First-principles data

EtOH adsorbed on a free sheet of graphene (adsorbed as the whole molecule, 0.77 per square nanometre) was studied in r2SCAN+rVV10, where its d$_{min}$(H_ads···C_surf), nonbonded equals 2.63 Å.

Within HSE06 ΔSCF on r2SCAN geometries, rhodium at the hafnium position in baddeleyite-type HfO$_{2}$ (charge -3, atom: Hf with 7 O at 2.06 to 2.31 Å and 1 Rh at 2.70 Å, 2.7 Å from the defect) (remark: such values missed their lab check, which had only other elements; the frozen core may make Hf's shifts 10 to 20% too large) is found to have a Hf 4f core-level shift (CLS) referenced to the ideal bulk crystal of -1.00 eV.